Computed values

compound	space group	case	theory	remark	result	experimental value
VNbC	P3m1	with the lattice vectors of TaNbC	r2SCAN	doubtful	average band velocity magnitude at E$_F$ 2.289 10⁵ m/s; unscreened plasma energy in the basal plane 2.264 eV; unscreened plasma frequency along c 2.447 eV; out-of-plane (c-axis) ρλ product 26.56 10⁻¹⁶ Ω m²	-
silver (Ag)	-	shear strain of +1.5% between the [110] and [001] directions	PBEsol	-	average band velocity magnitude at E$_F$ 14.12 10⁵ m/s; Drude ħω_p (rms average over x, y and z) 9.203 eV; ρ$_{0λ}$ averaged over transport directions 8.351 10⁻¹⁶ Ω m²; shear stress component 0.407 GPa	unstrained Ag (Fm-3m): plasma energy 9.02 eV (Drude fit to optical data)
AuAg$_2$In	P3m1	-	r2SCAN	doubtful	average band velocity magnitude at E$_F$ 11.96 10⁵ m/s	-
B2 WMo	Pm-3m	-	PW91	doubtful	average band velocity magnitude at E$_F$ 6.003 10⁵ m/s	-